Computed values

Compound	Symmetry	Case	experiment	Theory	Remark	net magnetization [μB per atom]
MnCoSi	Pnma	-	-	DFT (LDA)	-	0.95
(0001)-oriented dhcp Co surface	P63/mmc	6.0 Å thin film	-	DFT (r2SCAN)	-	1.77
(11-20)-oriented FeSb surface	P63/mmc	4.0 Å thin film	-	DFT-PBE	doubtful	1.01
ScLa2FeO6	R-3	-	-	DFT-PBE	not the ground state	0.22
bcc Fe	Im-3m	(001) surface, 14.2 Å film	-	DFT-PBE	-	2.44
(100)-oriented Ag2CeYSe4 surface	C2/m	12.3 Å thin film	-	PBE0	-	0.12
RhCo	Pmmn	(100) surface, 7.8 Å film	-	DFT (r2SCAN)	-	1.53
C1b MnPtSb	-	-	saturation moment per atom = 1.32 μB (C1b)	DFT (LDA)	-	1.33